Simulation summary

crystal	case	functional	remark	result
amorphous HfO2 with 6.7 F per nm²	F atom (bonded to Mo, and to Hf of the surface; one of 3 alike) of intact adsorbed MoF6, coverage 0.84 per nm²	PBEsol ΔSCF on r²SCAN+rVV10 geometries	its lab check passed, but had no case like this; one small patch, and a learned potential made the glass; the surface is metastable, as it has a lower form; a bond of the surface opens	binding energy Eb of the fluorine 1s level with respect to the vacuum level of the surface without adsorbates (calibrated to one measured line) 690.64 eV
TiSi2(001) (Strukturbericht C54, clean surface)	F atom (in F4Ta; bonded to Ta; one of 2 alike) of reacted TaF5 (split into F4Ta (on Si and Ti) and F (on Ti)), coverage 0.64 per nm²	RPBE ΔSCF on r²SCAN+rVV10 geometries	its lab check passed, but had no case like this; the thin slab distorts; the surface is metastable, as it has a lower form; other products may be lower	F 1s core-level binding energy relative to EF (calibrated against one experimental peak) 684.56 eV
adsorbate-free Ru (0001) facet	F atom (bonded to Ti, and to Ru of the surface; F-Ti 1.93 Å, F-surface Ru 2.19 Å; one of 2 alike) of intact adsorbed TiF4, coverage 0.99 per nm²	RPBE ΔSCF on r²SCAN+rVV10 geometries	its lab check passed, but had no case like this	F 1s core-level binding energy relative to EF (calibrated against one experimental peak) 683.67 eV
surface-hydroxylated m-ZrO2(-111) (4.5 OH_br/nm²)	F atom (bonded to B, and to Zr of the surface; accepting an H bond from O; one of 2 alike) of intact adsorbed BF3, coverage 0.75 per nm²	r²SCAN ΔSCF on r²SCAN+rVV10 geometries	its lab check passed, but had no case like this; a bond of the surface opens	binding energy Eb of the fluorine 1s level with respect to the vacuum level of the surface without adsorbates (calibrated to one measured line) 691.12 eV
adsorbate-free Ta (110) facet	F atom (bonded to 3 Ta of the surface; one of 2 alike) of reacted MoF6 (split into F4Mo (on Ta) and 2 × F (on Ta)), coverage 0.81 per nm²	RPBE ΔSCF on r²SCAN+rVV10 geometries	its lab check passed, but had no case like this; other products may be lower	F 1s core-level binding energy relative to EF (calibrated against one experimental peak) 685.24 eV
clean β-Si3N4(0001) surface	F atom (in C2F2; bonded to C; F-C 1.35 Å) of reacted hexafluorobutadiene (split into C2F3 (on N and Si), C2F2 (on N and Si) and F (on Si)), coverage 0.67 per nm²	PBEsol ΔSCF on r²SCAN+rVV10 geometries	its lab check passed, but had no case like this; the surface is metastable, as it has a lower form; other products may be lower	binding energy Eb of the fluorine 1s level with respect to the vacuum level of the surface without adsorbates (calibrated to one measured line) 692.11 eV
orthorhombic Hf0.5Zr0.5O2(100) on amorphous SiO2	added F atom (bonded to 1 Zr at 2.08 Å and 1 Hf at 2.09 Å with an angle of 113°; 0.3 Å into the orthorhombic Hf0.5Zr0.5O2 from the interface) at an O vacancy with added 2 F (charge +2; 0.3 Å into the orthorhombic Hf0.5Zr0.5O2 from the interface) in a stack	PBEsol ΔSCF on HSE06 geometries	atoms' shifts narrowly missed their lab check; one small model of the interface; the alloy is an ordered stand-in; the defect has rebonded away from its first site	core-level F 1s binding energy (from the valence band maximum of orthorhombic Hf0.5Zr0.5O2, calibrated to one measured line) 683.87 eV
(0001) surface of AlN with three fluorine atoms for every four outermost aluminum atoms	surface F atom (bonded to Al; accepting an H bond from N; 0.1 Å below the adsorbate-free surface's top heavy atom; F-Al 1.68 Å) beside intact adsorbed NH3, coverage 1.00 per nm²	HSE06 ΔSCF on r²SCAN+rVV10 geometries	its lab check passed, but had no case like this; the slab has an unscreened polarization field; the slab's own field lowers the top's lines by roughly 0.55 eV against the substrate's; a bond of the surface opens	binding energy Eb of the fluorine 1s level with respect to the vacuum level of the surface without adsorbates (calibrated to one measured line) 690.94 eV